{"formula": "the reaction CH2CO* → CH2C* + O* on Rh(100)", "xc": "r²SCAN+rVV10//rev-vdW-DF2", "remark": "not checked against measurements", "energy of reaction with all species adsorbed separately [eV]": 0.00}
{"formula": "amorphous SiO2 with 4.1 OH per nm²", "case": "reaction O-H* + O-Al(OiPr)2* → (O)2Al(OiPr)* + iPrOH (later ligand exchange; following O-H* + Al(OiPr)3 → O-Al(OiPr)2* + iPrOH; the grafted Al is bonded to one O and one OH of the surface), 1.45 nm² cell", "xc": "rev-vdW-DF2//r²SCAN+rVV10", "remark": "not checked against measurements; one patch of a glass that a learned potential made", "reaction energy to the separated products [eV]": 1.66, "reaction energy to the infinitely separated products, at the most favorable site found [eV]": 1.38, "E_adsorbed products − E_reactants, before desorption [eV]": -0.17, "desorption energy of the gas-phase product [eV]": 1.83}
{"formula": "the reaction Al(CH3CH(CH2)CH3)(acac)* → Al(CH3CH(CH2)CH3)* + acac* on Al-terminated Ni2Al3(10-11)", "case": "acac: acetylacetonate", "xc": "r²SCAN+rVV10//rev-vdW-DF2", "remark": "this method puts whole depositions too far uphill", "energy of reaction with all species adsorbed separately [eV]": 0.20}
{"formula": "CH3CH2I(ads) → C2H5(ads) + I(ads) on Ir(111) at a F precoverage of 11.6 nm⁻²", "case": "slab cell with a surface area of 1.03 nm²", "xc": "optB88-vdW//rev-vdW-DF2", "remark": "not checked against measurements", "energy of reaction with all species adsorbed separately [eV]": -1.11}
{"formula": "reaction MoH2(Cp)* → MoH2* + (Cp)* on Si-terminated Mo5Si3(110)", "xc": "optB88-vdW//rev-vdW-DF2", "remark": "this method puts whole depositions too far uphill", "energy of reaction with all species adsorbed separately [eV]": 2.13}
{"formula": "reaction TiCp2* → Ti(Cp)* + (Cp)* on Si-terminated C49-TiSi2(021) (axes a < c < b)", "xc": "r²SCAN+rVV10//rev-vdW-DF2", "remark": "this method puts whole depositions too far uphill; the surface itself rearranges", "energy of reaction with all species adsorbed separately [eV]": -0.61}
{"formula": "the reaction AlH(dmap)* → AlH* + dmap* on Al/Cu-terminated θ-CuAl2(101)", "case": "dmap: 1-dimethylamino-2-propoxide", "xc": "r²SCAN+rVV10//rev-vdW-DF2", "remark": "this method puts whole depositions too far uphill", "energy of reaction with all species adsorbed separately [eV]": 0.70}
{"formula": "elementary step Hf(NH2)I* → Hf(NH2)* + I* at the Hf/N-terminated (100) surface of HfN", "xc": "r²SCAN+rVV10//rev-vdW-DF2", "remark": "this method puts whole depositions too far uphill", "energy of reaction with all species adsorbed separately [eV]": 0.79}
{"formula": "reaction CNH2* → NH2* + C* on Al-terminated D023-ZrAl3(110)", "xc": "rev-vdW-DF2", "remark": "not checked against measurements", "energy of reaction with all species adsorbed separately [eV]": -1.22}
{"formula": "HCHO(ads) → CH2(ads) + O(ads) on Mo(110) at a F precoverage of 10.7 nm⁻²", "case": "slab cell with a surface area of 1.12 nm²", "xc": "rev-vdW-DF2", "remark": "not checked against measurements; the layer rearranges into a higher form than its reference, and a lower one may exist; the layer has a lower arrangement that the search missed", "energy of reaction with all species adsorbed separately [eV]": -1.45}
{"formula": "Ru(10-10) bearing 1.1 terrace Cl per nm²", "case": "etch step *RuO + *Cl → RuOCl(g) (the Ru is an adatom, and takes Cl from the terrace), 0.92 nm² slab cell", "xc": "RPBE//r²SCAN+rVV10", "remark": "not checked against measurements; its electronic state is in doubt; r2SCAN+rVV10's magnetism here may be an artefact; the open-shell product is less sure", "reaction energy to the separated products [eV]": 5.09, "product desorption energy [eV]": 5.03, "product desorption energy from the most stable adsorption geometry found [eV]": 5.41}
{"formula": "H/Ge(110) at a coverage of one H on every top-layer Ge atom", "case": "etch step (*Ge)(*GeH)GeI2 + HI(g) → (*Ge)GeI3 + *GeH2 (HI breaking the Ge-Ge chain bond; once the site has reacted with 1 HI), A_cell = 1.36 nm²", "xc": "r²SCAN+rVV10", "remark": "not checked against measurements; other bonds change too", "E(product) − E(separated reactants) [eV]": -1.49}
{"formula": "clean m-ZrO2 (001) surface", "case": "etch step *OH + *OH → *O + H2O(g) (H2O forming from OH and a neighbouring OH; once the site has reacted with 2 HF), A_cell = 1.07 nm²", "xc": "RPBE//r²SCAN+rVV10", "remark": "not checked against measurements; the initial surface may have a lower form; the surface is metastable, as it has a lower form", "reaction energy to separated products [eV]": 1.54, "reaction energy, products adsorbed (before desorption) [eV]": 0.70}
{"formula": "surface reaction SiI3CH3* → CH3* + SiI3* on tetragonal MoSi2(110) (Mo/Si termination)", "xc": "r²SCAN+rVV10//rev-vdW-DF2", "remark": "not checked against measurements", "energy of reaction with all species adsorbed separately [eV]": 0.38}
{"formula": "CHCHCHCHCH* fragmentation step giving CHCHCH* + C2H2* on a CoSi2(110) slab with an Co/Si mixed termination", "xc": "optB88-vdW//rev-vdW-DF2", "remark": "not checked against measurements", "energy of reaction with all species adsorbed separately [eV]": -0.90}
{"formula": "reaction SiBrCl2* → SiCl2* + Br* on Si-terminated ZrSi2(021) (axes c < a < b)", "xc": "RPBE//rev-vdW-DF2", "remark": "not checked against measurements", "energy of reaction with all species adsorbed separately [eV]": -0.75}
{"formula": "(100) face of silicon in the 2×1 reconstruction, with each dimer passivated by one NH2 and one H and NH2 confined to one side of the row", "case": "etch step (*Si)2(*SiH)Si(NH2) + HBr(g) → (*Si)2(*SiH)SiBr + NH3(g) (HBr replacing NH2), A_cell = 1.18 nm²", "xc": "r²SCAN+rVV10", "remark": "not checked against measurements", "reaction energy from separated reactants to separated products [eV]": -0.78, "ΔE (separated reactants → adsorbed products) [eV]": -1.02, "desorption energy of the gas-phase product [eV]": 0.24}
{"formula": "AlN(10-10) facet whose top Al atoms each carry one NH2 and whose top N atoms each carry one H", "case": "etch step *NH + HF(g) → F (held as an anion, near the surface but with no covalent bond to it) + *NH-H (HF splitting its H-F bond), A_cell = 0.93 nm²", "xc": "RPBE//r²SCAN+rVV10", "remark": "not checked against measurements; other bonds change too", "E(product) − E(separated reactants) [eV]": -0.68}
{"formula": "the reaction SiCl2F* → SiClF* + Cl* on Si/Ti-terminated Ti5Si3(0001)", "xc": "RPBE//rev-vdW-DF2", "remark": "not checked against measurements; the program warned about an electronic state", "energy of reaction with all species adsorbed separately [eV]": -1.12}
{"formula": "NH2/NH-terminated a-Si3N4 (4.3 NH2 nm⁻², 4.3 NH nm⁻²)", "case": "etch step (*N)3Si(NH2) + HF(g) + HF(g) → (*N)3SiF + HF(g) + NH3(g) (HF replacing NH2, with a second HF as the proton's relay), at the Si atom initially coordinated to four N atoms at 1.72, 1.75, 1.77 and 1.77 Å, breaking the 1.72 Å bond, 1.16 nm² supercell", "xc": "rev-vdW-DF2//r²SCAN+rVV10", "remark": "not checked against measurements; its edge-sharing tetrahedra may be unusually reactive; one patch of a glass that a learned potential made; one site of one small amorphous model; the surface is metastable, as it has a lower form", "reaction energy from separated reactants to separated products [eV]": -0.98, "ΔE (separated reactants → adsorbed products) [eV]": -1.86, "total desorption energy of the two gaseous products [eV]": 0.88}
{"formula": "the reaction CoH(PF3)4* → Co(PF3)4* + H* on Co/Si-terminated CoSi(100) precovered with 5.1 P per nm²", "case": "1.56 nm² cell", "xc": "rev-vdW-DF2", "remark": "this method puts whole depositions too far uphill; the surface itself rearranges", "energy of reaction with all species adsorbed separately [eV]": 0.43}
{"formula": "the reaction Al(C2H5)I* → Al(C2H5)* + I* on Al/Cu-terminated η2-CuAl(001) (axes b < c < a)", "xc": "rev-vdW-DF2", "remark": "this method puts whole depositions too far uphill", "energy of reaction with all species adsorbed separately [eV]": -0.05}
{"formula": "Si-rich a-SiN:H with 13 at.% H (Si52N56H16 model)", "case": "reaction Si-Si + H2 → Si-H + H-Si of one molecule with one Si-Si bond, at one 2.26 Å bond selected for low transition-state energy, attacked Si coordinated by 3 N and 1 Si, leaving Si by 3 N and 1 Si, its other bonds at 96°, 109° and 122° to the breaking bond", "xc": "r²SCAN+rVV10", "remark": "this method missed its lab check on reaction energies; the glass is a bond-switching model", "reaction energy ΔE referenced to the isolated molecule and the bare glass, negative if favorable [eV]": -0.18}
{"formula": "reaction Al(CH3)3* → Al(CH3)2* + CH3* on the Al/Ni termination of NiAl(110) precovered by iPr-amd at 1.2 per nm²", "case": "1.64 nm² cell, iPr-amd: N,N'-diisopropylacetamidinate", "xc": "r²SCAN+rVV10//rev-vdW-DF2", "remark": "this method puts whole depositions too far uphill", "energy of reaction with all species adsorbed separately [eV]": -0.37}